Ru(chd)(CO)3/H2O thermal ALD process for Ru on Ru(0001), doses: 10 Pa for 2 s then 100 Pa for 10 s, with 5 s purges, chd: 1,3-cyclohexadiene
functional: a mean-field microkinetic model on RPBE//rev-vdW-DF2 (worse than guessing on published processes)
remark: this model missed its lab check; the model has no sink for the precursor's carbon, so any that stays limits growth; unlimited, CVD-like growth from an endless supply of gas, with solid C favoured
net Ru growth per cycle (200 °C): 150 atoms/nm²
net Ru growth per cycle (300 °C): 2800 atoms/nm²